DFT results

Crystal, Space group, Case, Functional, Remark, Result
Sn2WSe4Te2, P3m1, -, TM, doubtful: it includes the strain energy of another functional's geometry, ΔEf -0.15 eV/atom
CsLaCdTe3, Cmcm, +1.5% uniaxial strain parallel to [100], B3LYP, -, calculated energy band gap 2.86 eV
In2Ga2SeTe3, R3m, -, SevenNet-l3i5 (machine-learned potential), -, lowest q = 0 optical phonon frequency ν_opt (minus sign if imaginary) 40.40 cm⁻¹
Rh6PdCu, C2/m, C2/m order with 83% unlike pairs, PET-OMAD-S (machine-learned potential), -, energy difference ΔE with respect to the C2/m arrangement having 50% dissimilar-atom pairs -1.326 meV atom⁻¹
ScPt5P, P4/mmm, -, HISS, -, calculated energy band gap 0.00 eV
CoPtNiSi3, Pmm2, +1% (100) biaxial strain, r²SCAN, -, "average DOS within approximately ±0.2 eV of the Fermi level 0.522 states/eV per atom; strain energy 0.702 meV atom⁻¹; average in-plane normal stress (+ tensile, − compressive) 0.744 GPa"
FeCo3Al2, P4/mmm, -, MACE-MPA-0 (machine-learned potential), -, average volume per atom 11.7 A^3/atom
Cu2NiSn, P4/mmm, -, MACE-MPA-0 (machine-learned potential), without LO-TO splitting, highest phonon wavenumber at q = 0 (without LO–TO splitting) 205 cm⁻¹
Y4AlAs5, I4/m, -, r²SCAN, -, ΔEf -1.43 eV/atom
BaCo3Cu2, P6/mmm, -, PBEsol, -, isotropic aggregate VS 2.310 km/s; elastic Debye temperature θD 312.8 K
Al5PAs4, Imm2, -, GFN1-xTB (tight binding), -, lowest q = 0 optical phonon frequency ν_opt (minus sign if imaginary) 56.94 cm⁻¹
Sr2TaZrO6, R-3, -, WC, -, calculated energy band gap 0.00 eV